Simulation summary

PH3 adsorption on chlorinated monoclinic HfO2(-111) bearing 2.3 μ1-Cl and 6.9 μ2-Cl per nm², undissociated, 0.76 molecules/nm²
functional: r²SCAN+rVV10
slab deformation energy: 0.01 eV
adsorbate distortion energy: 0.00 eV
interaction term of the adsorption energy, with adsorbate and surface in their deformed geometries: -0.24 eV
dispersion component of the adsorption energy from the nonlocal correlation functional: -0.13 eV
ΔZPE of adsorption: 0.03 eV
highest adsorbate harmonic frequency: 2416 cm^-1

HfCp2Cl2 adsorbed on amorphous SiO2 with 2.1 OSiMe3 and 2.1 OH per nm², undissociated, 0.69 molecules/nm²
functional: r²SCAN+rVV10
remark: one small patch, and a learned potential made the glass; the surface is metastable, as it has a lower form
slab deformation energy: 0.32 eV
adsorbate distortion energy: 0.03 eV
interaction term of the adsorption energy, with adsorbate and surface in their deformed geometries: -1.29 eV
dispersion component of the adsorption energy from the nonlocal correlation functional: -0.63 eV

InMe3 adsorbed on Ge(100)-(2×1), with one OH and one H on each dimer, and every OH on the same side of the row, undissociated, 0.78 molecules/nm²
functional: r²SCAN+rVV10
remark: at best metastable, as a reacted form is lower in r2SCAN+rVV10
slab deformation energy: 0.10 eV
adsorbate distortion energy: 0.09 eV
interaction term of the adsorption energy, with adsorbate and surface in their deformed geometries: -1.27 eV
dispersion component of the adsorption energy from the nonlocal correlation functional: -0.37 eV

tricarbonyl(1,3-cyclohexadiene)ruthenium adsorbed on bare Cu(111), undissociated, 1.14 molecules/nm²
functional: r²SCAN+rVV10
remark: at best metastable, as a reacted form is lower in r2SCAN+rVV10
slab deformation energy: 0.11 eV
adsorbate distortion energy: 1.63 eV
interaction term of the adsorption energy, with adsorbate and surface in their deformed geometries: -2.87 eV
dispersion component of the adsorption energy from the nonlocal correlation functional: -0.91 eV

iPrOH adsorbed on Mo(110), with half a layer of O in threefold hollows (2×1), undissociated, 0.89 molecules/nm²
functional: r²SCAN+rVV10
slab deformation energy: 0.10 eV
adsorbate distortion energy: 0.08 eV
interaction term of the adsorption energy, with adsorbate and surface in their deformed geometries: -1.39 eV
dispersion component of the adsorption energy from the nonlocal correlation functional: -0.40 eV

ZnEt2 adsorbed on Si0.5Ge0.5(100)-(2×1), with one H on each dimer atom, undissociated, 0.82 molecules/nm²
functional: r²SCAN+rVV10
remark: one random arrangement of the alloy; at best metastable, as a reacted form is lower in r2SCAN+rVV10
slab deformation energy: 0.01 eV
adsorbate distortion energy: 0.01 eV
interaction term of the adsorption energy, with adsorbate and surface in their deformed geometries: -0.57 eV
dispersion component of the adsorption energy from the nonlocal correlation functional: -0.36 eV

AlMe2Cl adsorbed on Si(111) with one F on each top Si atom, undissociated, 0.87 molecules/nm²
functional: r²SCAN+rVV10
remark: an idealized termination; at best metastable, as a reacted form is lower in r2SCAN+rVV10
slab deformation energy: 0.30 eV
adsorbate distortion energy: 0.12 eV
interaction term of the adsorption energy, with adsorbate and surface in their deformed geometries: -0.89 eV
dispersion component of the adsorption energy from the nonlocal correlation functional: -0.30 eV

AlMe2Cl adsorbed on Ru(0001), with a full layer of H in fcc hollows, undissociated, 0.99 molecules/nm²
functional: r²SCAN+rVV10
slab deformation energy: 0.02 eV
adsorbate distortion energy: 0.08 eV
interaction term of the adsorption energy, with adsorbate and surface in their deformed geometries: -0.69 eV
dispersion component of the adsorption energy from the nonlocal correlation functional: -0.42 eV

EtSH adsorbed on hydroxylated anatase TiO2(001), with 4.7 terminal OH per nm², undissociated, 0.78 molecules/nm²
functional: r²SCAN+rVV10
remark: the real surface's reconstruction is left out
slab deformation energy: 0.33 eV
adsorbate distortion energy: 0.04 eV
interaction term of the adsorption energy, with adsorbate and surface in their deformed geometries: -1.05 eV
dispersion component of the adsorption energy from the nonlocal correlation functional: -0.30 eV

NH3 on hydroxylated α-Al2O3(0001) with 15.3 bridging OH per nm², undissociated, 0.73 molecules/nm²
functional: r²SCAN+rVV10
slab deformation energy: 0.05 eV
adsorbate distortion energy: 0.00 eV
interaction term of the adsorption energy, with adsorbate and surface in their deformed geometries: -0.59 eV
dispersion component of the adsorption energy from the nonlocal correlation functional: -0.11 eV
ΔZPE of adsorption: 0.08 eV
highest adsorbate harmonic frequency: 3600 cm^-1

MoCl5 adsorbed on bare CoSi2(111), ending in a Si-Co-Si trilayer, coverage 0.91 per nm², intact
functional: r²SCAN+rVV10
remark: at best metastable, as a reacted form is lower in r2SCAN+rVV10
slab deformation energy: 0.53 eV
adsorbate distortion energy: 2.39 eV
interaction term of the adsorption energy, with adsorbate and surface in their deformed geometries: -6.30 eV
dispersion component of the adsorption energy from the nonlocal correlation functional: -0.73 eV
ΔZPE of adsorption: 0.01 eV
highest adsorbate harmonic frequency: 386 cm^-1

acetylacetone (enol) adsorbed on a free monolayer of WSe2, undissociated, 0.66 molecules/nm²
functional: r²SCAN+rVV10
slab deformation energy: 0.00 eV
adsorbate distortion energy: 0.01 eV
interaction term of the adsorption energy, with adsorbate and surface in their deformed geometries: -0.54 eV
dispersion component of the adsorption energy from the nonlocal correlation functional: -0.37 eV

Me2AlCl on bare W(110), undissociated, 0.88 molecules/nm²
functional: r²SCAN+rVV10
remark: at best metastable, as a reacted form is lower in r2SCAN+rVV10
slab deformation energy: 0.20 eV
adsorbate distortion energy: 1.35 eV
interaction term of the adsorption energy, with adsorbate and surface in their deformed geometries: -3.91 eV
dispersion component of the adsorption energy from the nonlocal correlation functional: -0.53 eV

HF adsorbed on fluorinated wurtzite ZnO(0001), with 5.6 bridging F per nm², coverage 0.92 per nm², intact
functional: r²SCAN+rVV10
remark: the slab has an unscreened polarization field; a bond of the surface opens
slab deformation energy: 0.52 eV
adsorbate distortion energy: 0.44 eV
interaction term of the adsorption energy, with adsorbate and surface in their deformed geometries: -1.97 eV
dispersion component of the adsorption energy from the nonlocal correlation functional: -0.09 eV
ΔZPE of adsorption: 0.05 eV
highest adsorbate harmonic frequency: 1842 cm^-1

CF2 adsorbed on the hydroxylated (010) surface of β-Ga2O3 bearing 5.8 terminal OH/nm² and 5.8 bridging OH/nm², undissociated, 0.73 molecules/nm²
functional: r²SCAN+rVV10
remark: at best metastable, as a reacted form is lower in r2SCAN+rVV10; a bond of the surface opens
slab deformation energy: 3.77 eV
adsorbate distortion energy: 0.61 eV
interaction term of the adsorption energy, with adsorbate and surface in their deformed geometries: -6.19 eV
dispersion component of the adsorption energy from the nonlocal correlation functional: -0.21 eV
ΔZPE of adsorption: 0.11 eV
highest adsorbate harmonic frequency: 1287 cm^-1

Mo(NtBu)2(NMe2)2 adsorbed on β-Si3N4(0001) with 6.0 NH2 and 6.0 NH per nm², undissociated, 0.67 molecules/nm²
functional: r²SCAN+rVV10
slab deformation energy: 0.02 eV
adsorbate distortion energy: 0.12 eV
interaction term of the adsorption energy, with adsorbate and surface in their deformed geometries: -0.96 eV
dispersion component of the adsorption energy from the nonlocal correlation functional: -0.62 eV

RuCp2 adsorbed on bare AlN(10-10), undissociated, 1.08 molecules/nm²
functional: r²SCAN+rVV10
remark: partly dissociated, with a bond stretched by over 18%
slab deformation energy: 0.98 eV
adsorbate distortion energy: 4.75 eV
interaction term of the adsorption energy, with adsorbate and surface in their deformed geometries: -7.08 eV
dispersion component of the adsorption energy from the nonlocal correlation functional: -0.81 eV

amorphous InGaZnO4 bearing 6.9 OH per nm², with adsorbed H2S, undissociated, 0.86 molecules/nm²
functional: r²SCAN+rVV10
remark: one small patch, and a learned potential made the glass; the surface is metastable, as it has a lower form; at best metastable, as a reacted form is lower in r2SCAN+rVV10
slab deformation energy: 0.16 eV
adsorbate distortion energy: 0.03 eV
interaction term of the adsorption energy, with adsorbate and surface in their deformed geometries: -0.82 eV
dispersion component of the adsorption energy from the nonlocal correlation functional: -0.23 eV
ΔZPE of adsorption: 0.07 eV
highest adsorbate harmonic frequency: 2619 cm^-1

adsorbed acetic acid on the bare (0001) surface of cobalt, undissociated, 1.19 molecules/nm²
functional: r²SCAN+rVV10
slab deformation energy: 0.10 eV
adsorbate distortion energy: 0.17 eV
interaction term of the adsorption energy, with adsorbate and surface in their deformed geometries: -1.15 eV
dispersion component of the adsorption energy from the nonlocal correlation functional: -0.32 eV

NO adsorbed on the clean m-ZrO2(-111) surface, undissociated, 0.75 molecules/nm²
functional: r²SCAN+rVV10
slab deformation energy: 0.03 eV
adsorbate distortion energy: 0.00 eV
interaction term of the adsorption energy, with adsorbate and surface in their deformed geometries: -0.57 eV
dispersion component of the adsorption energy from the nonlocal correlation functional: -0.14 eV
ΔZPE of adsorption: 0.04 eV
highest adsorbate harmonic frequency: 1947 cm^-1

CHF3/freestanding 1L-MoS2 with V_S in the top S plane at a concentration of 1 per 16 sites of that plane, undissociated, 0.72 molecules/nm²
functional: r²SCAN+rVV10
slab deformation energy: 0.00 eV
adsorbate distortion energy: 0.00 eV
interaction term of the adsorption energy, with adsorbate and surface in their deformed geometries: -0.23 eV
dispersion component of the adsorption energy from the nonlocal correlation functional: -0.16 eV
ΔZPE of adsorption: 0.01 eV
highest adsorbate harmonic frequency: 3099 cm^-1

ZnEt2 adsorbed on TiN(111), with a full layer of O in the places of the next N, coverage 0.68 per nm², intact
functional: r²SCAN+rVV10
remark: an idealized termination
slab deformation energy: 0.00 eV
adsorbate distortion energy: 0.01 eV
interaction term of the adsorption energy, with adsorbate and surface in their deformed geometries: -0.55 eV
dispersion component of the adsorption energy from the nonlocal correlation functional: -0.40 eV